tetragonal Au$_{3}$Nb (P4/mmm) by DFT-r2SCAN → in-plane ρ$_{0}$ × λ (⊥ c) 7.791 10⁻¹⁶ Ω m², out-of-plane (c-axis) ρλ product 17.45 10⁻¹⁶ Ω m²
rhombohedral vanadium aluminum carbide (V$_{2}$AlC) (R3m) by BEEF-vdW → in-plane ρ$_{0}$ × λ (⊥ c) 8.831 10⁻¹⁶ Ω m², out-of-plane (c-axis) ρλ product 32.50 10⁻¹⁶ Ω m², E − E(P63/mmc) 14.07 meV/atom
HfTiInAl (P4mm) by DFT-r2SCAN → in-plane ρ$_{0}$ × λ (⊥ c) 8.696 10⁻¹⁶ Ω m², out-of-plane (c-axis) ρλ product 36.64 10⁻¹⁶ Ω m²
NbTi2Ru (P4/mmm) by DFT-r2SCAN → in-plane ρ$_{0}$ × λ (⊥ c) 7.079 10⁻¹⁶ Ω m², out-of-plane (c-axis) ρλ product 20.59 10⁻¹⁶ Ω m²
tetragonal CaHfPt$_{2}$ (P4/mmm) by DFT-r2SCAN → in-plane ρ$_{0}$ × λ (⊥ c) 11.39 10⁻¹⁶ Ω m², out-of-plane (c-axis) ρλ product 12.56 10⁻¹⁶ Ω m²
LaNiSi2 (R-3m) by r²SCAN+rVV10 → in-plane ρ$_{0}$ × λ (⊥ c) 14.92 10⁻¹⁶ Ω m², out-of-plane (c-axis) ρλ product 18.62 10⁻¹⁶ Ω m²
tetragonal CuIn$_{2}$ (P4/mmm) by DFT-PBEsol → in-plane ρ$_{0}$ × λ (⊥ c) 9.513 10⁻¹⁶ Ω m², out-of-plane (c-axis) ρλ product 8.303 10⁻¹⁶ Ω m²
rhombohedral NOY$_{2}$ (R$\bar{3}$m), at the lattice parameters of Sc$_{2}$NO by DFT-PBEsol → in-plane ρ$_{0}$ × λ (⊥ c) 10.64 10⁻¹⁶ Ω m², out-of-plane (c-axis) ρλ product 10.28 10⁻¹⁶ Ω m²
hexagonal Ag$_{5}$Hf (P$\bar{6}$2m) by DFT-PBEsol → in-plane ρ$_{0}$ × λ (⊥ c) 11.89 10⁻¹⁶ Ω m², out-of-plane (c-axis) ρλ product 10.29 10⁻¹⁶ Ω m², Poisson's ratio ν$_{H}$ in the Hill approximation 0.348, polycrystalline longitudinal sound velocity 4.013 km s⁻¹, polycrystalline transverse sound velocity 1.939 km s⁻¹, Debye temperature from elastic constants 251.2 K
rhombohedral HfLaN$_{2}$ (R$\bar{3}$m) by DFT-r2SCAN → in-plane ρ$_{0}$ × λ (⊥ c) 12.32 10⁻¹⁶ Ω m², out-of-plane (c-axis) ρλ product 18.04 10⁻¹⁶ Ω m²
Ta2ZnC (R-3m) by DFT-r2SCAN → in-plane ρ$_{0}$ × λ (⊥ c) 32.43 10⁻¹⁶ Ω m², out-of-plane (c-axis) ρλ product 27.36 10⁻¹⁶ Ω m²
tetragonal AuNbRh (I4mm) by DFT-r2SCAN → in-plane ρ$_{0}$ × λ (⊥ c) 13.49 10⁻¹⁶ Ω m², out-of-plane (c-axis) ρλ product 12.95 10⁻¹⁶ Ω m²
hexagonal Au$_{2}$Ga$_{2}$HfLa (P$\bar{6}$m2) by DFT-PBEsol → in-plane ρ$_{0}$ × λ (⊥ c) 18.73 10⁻¹⁶ Ω m², out-of-plane (c-axis) ρλ product 11.88 10⁻¹⁶ Ω m², Poisson's ratio ν$_{H}$ in the Hill approximation 0.292, polycrystalline longitudinal sound velocity 3.903 km s⁻¹, polycrystalline transverse sound velocity 2.114 km s⁻¹, Debye temperature from elastic constants 257.4 K
B2 ruthenium aluminide, [001] axis strained uniaxially by -1.2% by r²SCAN+SOC → in-plane ρ$_{0}$ × λ (⊥ c) 5.740 10⁻¹⁶ Ω m², out-of-plane (c-axis) ρλ product 5.515 10⁻¹⁶ Ω m², energy difference ΔE with respect to the unstrained lattice 1.573 meV/atom, applied uniaxial stress (σ > 0 for tension) -3.144 GPa
rhombohedral BaCuPdSi (R3m) by DFT-r2SCAN → in-plane ρ$_{0}$ × λ (⊥ c) 11.05 10⁻¹⁶ Ω m², out-of-plane (c-axis) ρλ product 150.5 10⁻¹⁶ Ω m²
rock-salt titanium carbide, [001] axis strained uniaxially by +0.75% by AM05 → in-plane ρ$_{0}$ × λ (⊥ c) 23.95 10⁻¹⁶ Ω m², out-of-plane (c-axis) ρλ product 23.68 10⁻¹⁶ Ω m², energy difference ΔE with respect to the unstrained lattice 0.802 meV/atom, applied uniaxial stress (σ > 0 for tension) 3.600 GPa
rhombohedral AlLaNiZn (R3m) by DFT-r2SCAN → in-plane ρ$_{0}$ × λ (⊥ c) 13.19 10⁻¹⁶ Ω m², out-of-plane (c-axis) ρλ product 18.20 10⁻¹⁶ Ω m²
rhombohedral N$_{2}$TiY (R$\bar{3}$m) by DFT-r2SCAN → in-plane ρ$_{0}$ × λ (⊥ c) 12.10 10⁻¹⁶ Ω m², out-of-plane (c-axis) ρλ product 9.884 10⁻¹⁶ Ω m²
hexagonal La$_{2}$P$_{2}$PdPt (P$\bar{6}$m2) by DFT-PBEsol → in-plane ρ$_{0}$ × λ (⊥ c) 30.13 10⁻¹⁶ Ω m², out-of-plane (c-axis) ρλ product 82.63 10⁻¹⁶ Ω m², Poisson's ratio ν$_{H}$ in the Hill approximation 0.321, polycrystalline longitudinal sound velocity 4.626 km s⁻¹, polycrystalline transverse sound velocity 2.376 km s⁻¹, Debye temperature from elastic constants 289.5 K
tetragonal Cd$_{2}$InPt (P4/mmm) by DFT-r2SCAN → in-plane ρ$_{0}$ × λ (⊥ c) 10.18 10⁻¹⁶ Ω m², out-of-plane (c-axis) ρλ product 10.50 10⁻¹⁶ Ω m²
BaPdAlSi2 (I-4m2) by DFT-PBEsol → in-plane ρ$_{0}$ × λ (⊥ c) 18.33 10⁻¹⁶ Ω m², out-of-plane (c-axis) ρλ product 28.80 10⁻¹⁶ Ω m², Poisson's ratio ν$_{H}$ in the Hill approximation 0.257, polycrystalline longitudinal sound velocity 5.284 km s⁻¹, polycrystalline transverse sound velocity 3.021 km s⁻¹, Debye temperature from elastic constants 371.3 K
tetragonal GaPdRh$_{2}$ (I4/mmm) by DFT-r2SCAN → in-plane ρ$_{0}$ × λ (⊥ c) 7.900 10⁻¹⁶ Ω m², out-of-plane (c-axis) ρλ product 11.70 10⁻¹⁶ Ω m²
rhombohedral Hf$_{2}$In$_{2}$N (R$\bar{3}$m) by DFT-PBEsol → in-plane ρ$_{0}$ × λ (⊥ c) 15.44 10⁻¹⁶ Ω m², out-of-plane (c-axis) ρλ product 19.73 10⁻¹⁶ Ω m², Poisson's ratio ν$_{H}$ in the Hill approximation 0.275, polycrystalline longitudinal sound velocity 4.331 km s⁻¹, polycrystalline transverse sound velocity 2.413 km s⁻¹, Debye temperature from elastic constants 303.8 K
trigonal C$_{2}$NVZr$_{2}$ (P$\bar{3}$m1) by DFT-PBEsol → in-plane ρ$_{0}$ × λ (⊥ c) 17.38 10⁻¹⁶ Ω m², out-of-plane (c-axis) ρλ product 36.06 10⁻¹⁶ Ω m², Poisson's ratio ν$_{H}$ in the Hill approximation 0.212, polycrystalline longitudinal sound velocity 8.767 km s⁻¹, polycrystalline transverse sound velocity 5.297 km s⁻¹, Debye temperature from elastic constants 782.3 K
tetragonal AlCuV$_{2}$ (I4/mmm) by DFT-PBEsol → in-plane ρ$_{0}$ × λ (⊥ c) 7.485 10⁻¹⁶ Ω m², out-of-plane (c-axis) ρλ product 17.24 10⁻¹⁶ Ω m²
LaNiRuSi2 (I-4m2) by DFT-PBEsol → in-plane ρ$_{0}$ × λ (⊥ c) 19.15 10⁻¹⁶ Ω m², out-of-plane (c-axis) ρλ product 10.39 10⁻¹⁶ Ω m², Poisson's ratio ν$_{H}$ in the Hill approximation 0.252, polycrystalline longitudinal sound velocity 5.815 km s⁻¹, polycrystalline transverse sound velocity 3.349 km s⁻¹, Debye temperature from elastic constants 434.2 K
tetragonal RuSiY$_{2}$ (P4/mmm) by DFT-r2SCAN → in-plane ρ$_{0}$ × λ (⊥ c) 17.17 10⁻¹⁶ Ω m², out-of-plane (c-axis) ρλ product 11.20 10⁻¹⁶ Ω m²
HfIr2Cu (I4/mmm), on the lattice of TaIr2Cu by DFT-r2SCAN → in-plane ρ$_{0}$ × λ (⊥ c) 9.045 10⁻¹⁶ Ω m², out-of-plane (c-axis) ρλ product 12.26 10⁻¹⁶ Ω m²
tetragonal Ga$_{2}$PtSiSr (I4mm) by DFT-PBEsol → in-plane ρ$_{0}$ × λ (⊥ c) 12.22 10⁻¹⁶ Ω m², out-of-plane (c-axis) ρλ product 14.35 10⁻¹⁶ Ω m², Poisson's ratio ν$_{H}$ in the Hill approximation 0.327, polycrystalline longitudinal sound velocity 4.128 km s⁻¹, polycrystalline transverse sound velocity 2.092 km s⁻¹, Debye temperature from elastic constants 259.8 K
rhombohedral PdS$_{2}$Sn (R$\bar{3}$m), at the lattice parameters of PdSnSe$_{2}$ by DFT-r2SCAN → in-plane ρ$_{0}$ × λ (⊥ c) 10.26 10⁻¹⁶ Ω m², out-of-plane (c-axis) ρλ product 9.763 10⁻¹⁶ Ω m²
tetragonal CaGe$_{2}$NiRu (I$\bar{4}$m2) by DFT-PBEsol → in-plane ρ$_{0}$ × λ (⊥ c) 18.95 10⁻¹⁶ Ω m², out-of-plane (c-axis) ρλ product 14.03 10⁻¹⁶ Ω m², Poisson's ratio ν$_{H}$ in the Hill approximation 0.266, polycrystalline longitudinal sound velocity 5.318 km s⁻¹, polycrystalline transverse sound velocity 3.005 km s⁻¹, Debye temperature from elastic constants 388.5 K
tetragonal AlCaPt$_{2}$Sc (I$\bar{4}$m2) by DFT-PBEsol → in-plane ρ$_{0}$ × λ (⊥ c) 15.71 10⁻¹⁶ Ω m², out-of-plane (c-axis) ρλ product 15.78 10⁻¹⁶ Ω m², Poisson's ratio ν$_{H}$ in the Hill approximation 0.381, polycrystalline longitudinal sound velocity 4.087 km s⁻¹, polycrystalline transverse sound velocity 1.790 km s⁻¹, Debye temperature from elastic constants 221.6 K